wurtzite BP (space group P63mc), -3.6% uniaxial strain along [0001], other dimensions held / MACE-MPA-0 (machine-learned potential) / ΔE vs. the undeformed cell 17.59 meV atom⁻¹ / σ (uniaxial, tension positive) -13.54 GPa
Ag8Al (space group I4/mmm), -1.5% equibiaxial strain in (110) / GFN1-xTB (tight binding) / ΔE vs. the undeformed cell 1.594 meV atom⁻¹ / mean biaxial stress (tension positive) -1.007 GPa
HgCdC4N4S4 (space group I-4), uniaxial [100] strain of +1.5% / LDA / ΔE vs. the undeformed cell 0.276 meV atom⁻¹ / σ (uniaxial, tension positive) 0.356 GPa
CdY2Ag (space group P4/mmm), -1.2% equibiaxial strain in (001) / MACE-MPA-0 (machine-learned potential) / ΔE vs. the undeformed cell 1.547 meV atom⁻¹ / mean biaxial stress (tension positive) -0.802 GPa